The reaction SiH4(g) + Cl* → SiH3* + HCl(g) (exchange with a surface group; the two bonds swap partners) at a surface Si atom on Cl-Si(111) surface (1.15 nm² cell) was studied in r²SCAN+rVV10, where its length of the new Si-Si bond in the product equals 2.37 Å.